When ordered Na₁.₅Li₀.₅CO₃ (C2/m) is calculated with r²SCAN (remark: without LO-TO splitting), the maximum zone-center phonon frequency (no LO-TO splitting) is 1449 cm^-1. When Al₂GaO₆Rh (R3̄) is calculated with r²SCAN (remark: without LO-TO splitting), the maximum zone-center phonon frequency (no LO-TO splitting) is 751 cm^-1.